DFT results

Ru₄ZrMg (space group F4̄3m, #216) (biaxially strained by +2% in the (001) plane) was studied in r2SCAN+D3(BJ)-ATM, where its D(E) averaged from about 0.2 eV below to about 0.2 eV above EF equals 1.044 states/eV per atom, its total energy per atom referenced to zero strain equals 5.250 meV per atom and its avg. in-plane stress (+ = tension) equals 2.781 GPa. Ga₃N₂As (space group P3m1, #156) ((101̄0) biaxial strain, ε∥ = +2%, ε⊥ = 0) was studied in PET-MAD-S 1.6 (machine-learned potential) (remark: without LO-TO splitting), where its top zone-centre optical mode equals 644 cm^-1.